Q: What does r²SCAN give for Na3TmSi2O7 (P63, No. 173) (remark: 4f moments left out)?
A: The Na extraction potential at the weakest-binding occupied site is 4.61 V, the volume occupied by the most loosely bound sodium atom is -3.6 Å3, the binding energy of the most weakly bound Na atom is 4.61 eV, the change in total magnetic moment of the cell on removing one Na atom is 0.99 μ_B and the voltage for removal of the first Na atom is 4.61 V.